Relaxed structures from a DFT study of the aqueous equilibrium [ReO3(OH)(H2O)] + C6H8O7 ⇌ [ReO2(C6H6O7)(OH)(H2O)] + H2O; ligand, in any protonation state: citrate

They can include metastable forms and fragments. Learned potentials proposed many of the starting structures.

A dissolved species (6 C, 7 H, 10 O and 1 Re atoms, singlet), relaxed in B3LYP-D4 in a continuum of water:
24
pbc="F F F"
Re -1.953 -2.289 0.619
O -0.314 -1.318 0.686
C 0.109 -0.192 -0.059
C 1.384 -0.623 -0.82
C 2.117 0.463 -1.566
O 1.58 1.449 -2.064
O 3.411 0.239 -1.666
C 0.414 0.948 0.928
C -0.793 1.398 1.716
O -1.898 1.549 1.231
O -0.513 1.652 2.991
C -1.052 0.131 -1.021
O -0.948 1.074 -1.898
O -2.065 -0.568 -0.942
H 1.122 -1.398 -1.56
H 2.065 -1.085 -0.094
H 0.777 1.835 0.384
H 1.216 0.616 1.599
O -3.39 -1.56 1.206
O -1.504 -3.414 1.83
O -2.303 -3.243 -0.763
H 3.837 0.937 -2.205
H -1.309 1.993 3.444
H 0.011 1.405 -1.977

A dissolved species (6 C, 9 H, 11 O and 1 Re atoms, singlet), relaxed in B3LYP-D4 in a continuum of water:
27
pbc="F F F"
Re -0.509 -2.182 -0.152
O -0.932 -0.328 -0.358
C 0.023 0.721 -0.387
C -0.448 1.905 0.468
C -0.407 1.762 1.965
O -0.084 0.764 2.593
O -0.753 2.889 2.573
C 0.156 1.256 -1.836
C 0.514 0.239 -2.894
O -0.218 -0.08 -3.811
O 1.741 -0.261 -2.737
C 1.353 0.114 0.116
O 1.281 -1.177 0.277
O 2.349 0.789 0.319
H -1.482 2.153 0.181
H 0.153 2.792 0.221
H 0.934 2.034 -1.836
H -0.8 1.714 -2.116
O -0.106 -2.614 -1.744
O -2.153 -2.616 0.004
O 0.392 -3.648 0.623
O -0.679 -1.748 2.087
H -0.723 2.768 3.542
H 1.921 -0.93 -3.425
H 0.497 -3.613 1.591
H -0.444 -0.806 2.302
H -1.574 -1.895 2.434

A dissolved species (6 C, 7 H, 10 O and 1 Re atoms, singlet), relaxed in B3LYP-D4 in a continuum of water:
24
pbc="F F F"
Re -0.964 1.943 1.017
O -0.301 0.171 1.084
C 0.231 -0.474 -0.065
C -0.91 -1.196 -0.8
C -2.089 -0.31 -1.105
O -2.247 0.818 -0.636
O -3.022 -0.772 -1.907
C 1.298 -1.471 0.365
C 2.462 -0.832 1.081
O 2.704 0.36 1.089
O 3.226 -1.735 1.698
C 0.793 0.653 -0.968
O 0.335 1.824 -0.623
O 1.523 0.439 -1.918
H -0.542 -1.642 -1.737
H -1.281 -2.023 -0.172
H 1.693 -1.989 -0.524
H 0.849 -2.242 1.008
O 0.112 2.688 2.097
O -1.577 3.402 0.013
O -2.386 1.704 1.931
H -2.816 -1.659 -2.258
H 3.989 -1.292 2.118
H -1.077 3.637 -0.789

A dissolved species (6 C, 9 H, 11 O and 1 Re atoms, singlet), relaxed in B3LYP-D4 in a continuum of water:
27
pbc="F F F"
Re 2.542 -2.496 0.58
O -2.25 2.033 -1.203
C -1.348 1.131 -0.574
C -0.747 0.33 -1.74
C 0.16 -0.806 -1.36
O 1.028 -0.7 -0.496
O -0.012 -1.905 -2.064
C -0.313 1.959 0.227
C 0.544 1.205 1.211
O 0.093 0.346 1.962
O 1.818 1.544 1.321
C -2.159 0.186 0.344
O -2.14 -1.024 0.254
O -2.912 0.855 1.209
H -0.149 1.026 -2.351
H -1.563 -0.051 -2.365
H 0.303 2.523 -0.485
H -0.868 2.692 0.837
O 3.498 -3.642 1.41
O 3.646 -1.35 -0.051
O 1.441 -1.913 1.941
O 1.777 -3.392 -0.689
H -2.628 2.638 -0.544
H -3.425 0.234 1.761
H 2.091 2.203 0.658
H 0.633 -2.589 -1.747
H 0.942 -1.038 1.954

A dissolved species with 12 outer waters (6 C, 31 H, 22 O and 1 Re atoms, singlet), relaxed in B3LYP-D4 in a continuum of water:
60
pbc="F F F"
Re -3.337 -3.003 1.214
O -1.625 -2.181 0.959
C -1.122 -1.474 -0.164
C 0.192 -2.174 -0.575
C 1.022 -1.477 -1.63
O 0.505 -0.824 -2.553
O 2.297 -1.648 -1.502
C -0.868 -0.015 0.264
C -2.121 0.642 0.799
O -3.128 0.755 0.106
O -2.025 1.055 2.036
C -2.208 -1.591 -1.247
O -2.007 -1.135 -2.436
O -3.262 -2.154 -0.935
H -0.039 -3.182 -0.961
H 0.797 -2.3 0.331
H -0.528 0.574 -0.601
H -0.075 -0.019 1.021
O -4.742 -2.029 1.325
O -3.005 -3.483 2.825
O -3.699 -4.461 0.387
H 2.882 -1.201 -2.251
H -2.86 1.561 2.433
H -1.021 -0.877 -2.57
O 0.154 2.242 3.31
H -0.546 1.824 2.763
H 0.536 2.93 2.743
O -1.888 3.498 4.83
H -1.801 4.461 4.763
H -1.099 3.138 4.365
O 1.788 0.571 -4.624
H 1.679 1.528 -4.511
H 1.234 0.165 -3.923
O 3.804 -0.612 -3.24
H 3.217 -0.075 -3.83
H 4.433 0.021 -2.796
O -5.511 3.788 1.704
H -5.694 2.982 1.158
H -5.075 4.409 1.101
O -3.811 2.31 3.257
H -4.366 2.944 2.738
H -3.22 2.845 3.841
O 7.685 -0.596 -3.181
H 7.08 -1.208 -3.669
H 8.15 -1.156 -2.541
O 1.847 0.016 3.125
H 2.252 0.07 2.246
H 1.305 0.835 3.202
O 5.69 0.956 -2.111
H 5.698 0.906 -1.143
H 6.478 0.432 -2.406
O 5.784 -2.06 -4.537
H 5 -1.63 -4.119
H 5.714 -2.998 -4.304
O -5.798 1.367 0.49
H -4.849 1.128 0.389
H -6.173 1.288 -0.4
O 0.079 -2.147 3.317
H -0.485 -2.143 2.524
H 0.69 -1.385 3.197

A dissolved species with 12 outer waters (6 C, 31 H, 22 O and 1 Re atoms, singlet), relaxed in B3LYP-D4 in a continuum of water:
60
pbc="F F F"
Re -2.618 -4.095 0.224
O -0.959 -3.173 0.353
C -0.523 -1.982 -0.281
C 0.67 -2.371 -1.188
C 1.408 -1.238 -1.864
O 0.863 -0.14 -2.104
O 2.628 -1.503 -2.179
C -0.085 -0.993 0.808
C -1.208 -0.386 1.607
O -2.373 -0.413 1.229
O -0.807 0.223 2.699
C -1.722 -1.493 -1.112
O -1.64 -0.425 -1.831
O -2.743 -2.192 -1.107
H 0.318 -3.05 -1.983
H 1.383 -2.937 -0.574
H 0.46 -0.147 0.366
H 0.625 -1.504 1.474
O -4.03 -3.417 0.921
O -2.168 -5.362 1.286
O -3.012 -4.874 -1.253
H 3.141 -0.71 -2.685
H -1.538 0.854 3.096
H -0.665 -0.122 -1.913
O -0.8 4.023 2.665
H -1.155 4.386 1.839
H -0.03 3.462 2.393
O 3.89 0.284 -3.376
H 4.316 0.863 -2.694
H 3.194 0.847 -3.797
O -4.946 2.196 2.717
H -5.013 2.899 2.054
H -5.114 1.354 2.222
O -2.366 1.976 3.656
H -3.286 2.046 3.296
H -1.885 2.773 3.318
O 2.366 1.633 -0.285
H 3.244 1.83 -0.688
H 1.823 1.266 -1.003
O -5.128 -0.272 1.587
H -4.156 -0.374 1.63
H -5.323 -0.446 0.638
O 1.24 2.258 2.187
H 0.712 1.464 2.386
H 1.624 2.089 1.298
O 3.34 -0.592 1.119
H 2.947 -1.394 0.744
H 2.906 0.15 0.637
O 4.908 1.781 -1.346
H 5.39 1.152 -0.747
H 5.49 2.545 -1.475
O 1.623 1.546 -4.244
H 1.533 2.482 -4.01
H 1.227 1.056 -3.494
O 5.91 -0.079 0.343
H 5.014 -0.375 0.645
H 6.287 -0.841 -0.123
O -5.358 -0.958 -1.121
H -4.48 -1.374 -1.229
H -5.35 -0.205 -1.731

A dissolved species with 12 outer waters (6 C, 33 H, 23 O and 1 Re atoms, singlet), relaxed in B3LYP-D4 in a continuum of water:
63
pbc="F F F"
Re -1.277 -1.422 -1.227
O -2.008 0.36 -1.268
C -1.261 1.554 -1.44
C -1.732 2.637 -0.456
C -1.314 2.49 0.984
O -0.686 1.528 1.429
O -1.664 3.496 1.742
C -1.503 2.105 -2.871
C -1.076 1.176 -3.985
O -1.861 0.62 -4.744
O 0.23 1.032 -4.055
C 0.223 1.18 -1.235
O 0.416 -0.098 -1.142
O 1.112 2.024 -1.187
H -2.831 2.69 -0.492
H -1.37 3.619 -0.793
H -0.936 3.041 -2.974
H -2.573 2.324 -2.973
O -1.12 -1.671 -2.908
O -2.769 -2.17 -0.853
O -0.027 -2.659 -0.699
O -1.153 -0.999 0.951
H -1.353 3.338 2.709
H 0.532 0.247 -4.623
H 0.67 -2.479 0.072
H -1.038 -0.045 1.17
H -1.831 -1.38 1.584
O 1.799 0.316 1.949
H 1.003 0.771 1.616
H 2.522 0.632 1.355
O 0.694 0.844 4.433
H 1.303 0.915 5.184
H 1.265 0.7 3.643
O -4.398 -0.088 -3.735
H -5.069 0.4 -4.233
H -3.543 0.22 -4.105
O 0.988 -3.522 3.436
H 1.32 -3.137 2.591
H 1.783 -3.739 3.945
O -0.844 3.13 4.169
H -1.575 3.031 4.798
H -0.303 2.306 4.263
O -2.7 -1.973 2.829
H -2.03 -1.809 3.547
H -3.466 -1.423 3.054
O 3.827 -2.544 -0.556
H 4.639 -2.078 -0.306
H 3.465 -2.041 -1.325
O 2.587 -1.107 -2.59
H 3.169 -0.346 -2.742
H 1.845 -0.745 -2.056
O -0.68 -1.639 4.595
H -0.228 -0.769 4.539
H -0.038 -2.289 4.221
O 1.275 -1.109 -5.073
H 1.921 -0.985 -5.786
H 1.81 -1.237 -4.254
O 1.698 -2.269 1.078
H 1.69 -1.324 1.385
H 2.548 -2.383 0.574
O 3.497 1.092 -0.08
H 2.708 1.415 -0.574
H 3.716 0.246 -0.501

A dissolved species with 12 outer waters (6 C, 33 H, 23 O and 1 Re atoms, singlet), relaxed in B3LYP-D4 in a continuum of water:
63
pbc="F F F"
Re -1.135 -1.154 -1.021
O -1.137 0.769 -1.01
C 0.005 1.596 -1.062
C -0.082 2.694 0.023
C -0.112 2.184 1.444
O 0.912 1.9 2.062
O -1.312 2.086 1.966
C 0.066 2.317 -2.432
C 0.021 1.388 -3.625
O -0.933 1.362 -4.397
O 1.089 0.633 -3.741
C 1.226 0.665 -0.883
O 0.912 -0.589 -0.885
O 2.372 1.091 -0.762
H -0.989 3.277 -0.18
H 0.795 3.344 -0.086
H 0.998 2.9 -2.471
H -0.786 3.003 -2.492
O -1.123 -1.384 -2.711
O -2.797 -1.238 -0.6
O -0.512 -2.823 -0.583
O -0.832 -0.855 1.172
H -1.309 1.641 2.904
H 1.034 -0.054 -4.496
H 0.136 -3.077 0.2
H 0.095 -0.877 1.51
H -1.366 -1.483 1.743
O 3.946 -0.541 0.866
H 4.77 -0.146 1.186
H 3.543 0.116 0.254
O 1.029 -1.222 -5.553
H 0.107 -1.167 -5.911
H 1.612 -1.035 -6.305
O -2.356 -2.434 2.635
H -1.899 -2.828 3.393
H -2.97 -1.762 3.02
O 1.175 -3.481 1.158
H 1.951 -3.269 0.573
H 1.208 -2.803 1.855
O -3.871 -0.306 3.429
H -4.746 -0.312 3.845
H -3.971 0.168 2.561
O 3.369 3.706 -0.929
H 2.96 2.817 -0.857
H 3.542 3.967 -0.012
O -3.794 0.964 1.026
H -3.564 0.235 0.42
H -2.945 1.424 1.175
O 1.628 -0.717 2.388
H 1.448 0.247 2.413
H 2.5 -0.78 1.935
O 0.278 -1.075 4.768
H 0.849 -1.104 3.968
H -0.169 -1.934 4.789
O -1.538 0.941 4.235
H -0.888 0.217 4.416
H -2.4 0.485 4.09
O 2.955 -2.613 -0.68
H 2.267 -1.978 -0.963
H 3.557 -2.042 -0.156
O -1.581 -0.73 -6.097
H -1.81 -0.393 -6.977
H -1.428 0.07 -5.545
